Calculated properties

grain-boundary diffusion of H along the (112̄4)[11̄00] symmetric tilt boundary of hcp Ru | DFT-PBEsol (remark: the same calculation in r2SCAN missed its lab check) | energy of the segregated solute minus that at its most stable site in bulk Ru -0.40 eV